Calculated properties

the 180° domain wall on (21-30) in wurtzite ZnS, an IDB* with a kink every 2½ cells, whose step moves those kinks, at +4% biaxial strain across the polar axis
functional: HSE06 on r²SCAN+rVV10 geometries
remark: not checked against measurements; small changes of the gap are unreliable
theoretical band-gap energy (of a single domain, on the supercell's k-mesh): 3.01 eV
theoretical band-gap energy (with the walls, on the supercell's k-mesh): 2.99 eV
valence-band edge shift with respect to the single domain: 0.02 eV
conduction band edge relative to a single domain's: 0.01 eV